DFT results

## Y-doped wurtzite GaN with Y on 50% of cation sites, stress-free, one quasi-random Ga24Y24N48 cell, single domain
PBEsol results
remark: the same calculation in r2SCAN+rVV10 missed its lab check
piezoelectric modulus d33: 42.9 pm/V
piezoelectric modulus d31: -18.1 pm/V
piezoelectric modulus d15: -3.3 pm/V
piezoelectric strain coefficient d33,f of a laterally clamped film, along c: 16.92 pm/V

## Al/Sc-terminated Al₃Sc(111) with adsorbed Al(C₂H₅)₃
detailed balance with unit sticking on r2SCAN+rVV10//rev-vdW-DF2 results
remark: the same calculation in rev-vdW-DF2 missed its lab check on binding energies
common logarithm of the desorption rate coefficient k_des in s⁻¹ at 200 °C: 3.1
common logarithm of the desorption rate coefficient k_des in s⁻¹ at 300 °C: 5.7
common logarithm of the desorption rate coefficient k_des in s⁻¹ at 400 °C: 7.5

## pristine Ru(0001), HfCl4 adsorbed on a full inhibitor layer of C6H6 (bound by C6H6 → C6H6*; 2.5 per nm²), 1.57 nm² cell, gas at 10 Pa
transition-state theory on r2SCAN+rVV10 results
remark: not checked against measurements; with estimated vibrations
log10(equilibrium coverage) of the molecularly adsorbed species at 250 °C, as a fraction of sites and with reactions neglected: -7.9

## fluorinated m-HfO₂(001) with 7.6 bridging F/nm², surface F atom (bonded to 2 Hf, and to Hf of the adsorbate; 0.1 Å above the adsorbate-free surface's top heavy atom) beside intact adsorbed HfCl4, coverage 0.95 per nm²
r2SCAN+rVV10 results
remark: one of several forms of this termination; the surface is metastable, as it has a lower form
smallest bonded F–Hf distance: 2.17 angstrom
max. F-Hf bond distance: 2.20 angstrom
substrate–adsorbate bond distance d(F–Hf): 2.49 angstrom

## bare W(100), one impact of a neutral 15 eV He atom, incident along the normal, on a line that passes 1.65 Å from W at the top and 1.80 Å from W at the top, slab at 0 K, depths below the host's highest atom, negative above it
r2SCAN molecular dynamics results
remark: one trajectory, not a mean
increase in potential energy at t = 0.5 fs: 0.07 eV
increase in potential energy at t = 2.9 fs: 0.26 eV
increase in potential energy at t = 5.4 fs: 0.72 eV
increase in potential energy at t = 7.9 fs: 1.76 eV
increase in potential energy at t = 10.5 fs: 3.93 eV
increase in potential energy at t = 13.5 fs: 7.52 eV

## ordered Si₀.₅Ge₀.₅ (F-43m), primary Ge recoil, bonded to 4 Si, 144-atom cell at 0 K, kicked along [-0.2 -1 -0.57], 29° from pointing at a bonded neighbour, on a line that passes 1.2 Å from the Si atom 2.1 Å ahead, one trajectory after a recoil of 22.6 eV
r2SCAN molecular dynamics results
ΔE_pot at 58.34 fs (relative to the pristine crystal): 13.16 eV
ΔE_pot at 88.66 fs (relative to the pristine crystal): 16.11 eV
ΔE_pot at 133.68 fs (relative to the pristine crystal): 19.60 eV
ΔE_pot at 198.27 fs (relative to the pristine crystal): 16.95 eV
ΔE_pot at 295.5 fs (relative to the pristine crystal): 14.26 eV
ΔE_pot at 444.08 fs (relative to the pristine crystal): 13.53 eV

## InGaZnO₄ in the amorphous phase, In atom (bonded to 6 O; 2.52 Å from the defect) at an O vacancy holding two H (charge +2; as one H on metal and a hydroxyl; the missing O was bonded to 3 In and 1 Zn; nearest metals Zn at 1.7 Å, In at 2.2 Å, In at 2.3 Å, In at 2.5 Å and Zn at 3.0 Å)
r2SCAN results
remark: not checked against measurements; a learned potential made the glass; without the cell's charged background, about 0.2 eV higher per unit of positive charge; with the core hole its sign may differ
initial-state In 1s core-level binding energy shift relative to the In average in the defect-free film: -0.23 eV
defect-induced initial-state shift in the In 1s binding energy of the same atom: -0.20 eV

## amorphous InGaZnO_x (In/Ga/Zn molar ratio 2/3/1), O atom (bonded to 1 In and 2 Ga; to 1 In, 2 Ga and 1 Zn without the defect; 3.84 Å from the defect) at interstitial H (charge -1; as a hydroxyl; nearest metals Ga at 2.5 Å, In at 2.5 Å, Ga at 2.6 Å, Ga at 3.0 Å and Ga at 3.0 Å)
r2SCAN results
remark: not checked against measurements; a learned potential made the glass; it may ionize in a larger cell; metals trap two of the electrons, and in HSE06 such forms are almost never as stable as charge +1; without the cell's charged background, about 0.2 eV higher per unit of positive charge; with the core hole its sign may differ
initial-state O 1s core-level binding energy shift relative to the O average in the defect-free film: 0.01 eV
defect-induced initial-state shift in the O 1s binding energy of the same atom: -0.06 eV

## Mo(110) with half a monolayer of O adsorbed at three-fold hollows in a (2×1) pattern, surface Mo atom (bonded to O and 10 Mo, and to Zn of the adsorbate; 1.2 Å below the adsorbate-free surface's top heavy atom; one of 2 alike) beside reacted ZnEt2 (split into C2H5Zn (on Mo) and C2H5 (on Mo)), coverage 0.89 per nm²
PBEsol ΔSCF on r2SCAN+rVV10 geometries results
remark: its lab check passed, but had no case like this; other products may be lower
Mo 3d5/2 XPS peak position on a Fermi-referenced binding-energy scale calibrated with one measured line: 227.88 eV
ΔBE(Mo 3d5/2) vs. the substrate peak: -0.01 eV

## Si(nPr)Cl3 adsorbed on bare RuO2(110), coverage 0.85 per nm², intact
vdW-DF2 results
remark: at best metastable, as a reacted form is lower in r2SCAN+rVV10
min. d(Cl–Ru), adsorbate Cl to surface Ru: 2.73 angstrom

## Si(100)-(2×1), with one H on each dimer atom, reaction [C4H10O3P]* + Ru(tmm)(CO)3 → [C4H10O3P]Ru(tmm)(CO)2* + CO (Ru(tmm)(CO)3 = tricarbonyl(trimethylenemethane)ruthenium) at a full inhibitor layer of butylphosphonic acid (bound by BuPO3H2 + H* → PC4H10O3* + H2; 5.1 per nm²), less one molecule per cell,, 1.18 nm² cell
r2SCAN+rVV10 results
remark: not checked against measurements; from a constrained structure, not a true saddle
energy of the transition state with respect to the separated reactants: 1.79 eV
surface reaction barrier starting from the adsorbed state: 2.41 eV

## a free-standing (110) film of 5 cation layers cut from tetragonal (P42/nmc) ZrO2, indexed on a 3.6 × 3.6 × 5.2 Å cell, bare, held to its symmetry
PBEsol on r2SCAN+rVV10 geometries results
remark: not checked against measurements
energy of the uncleaved crystal above the bulk monoclinic phase (space group P21/c): 78.7 meV per cation